Computed values

| Formula | Symmetry | Case | Method | Remark | Result |
|---|---|---|---|---|---|
| HoRuGa3 | #221 | (211) face | r2SCAN+rVV10 | perhaps lowered by a distortion | surface energy 1.8 J m-2 |
| AcAs | Fm-3m | - | r2SCAN+rVV10 | - | formation energy per atom -1.8 eV per atom |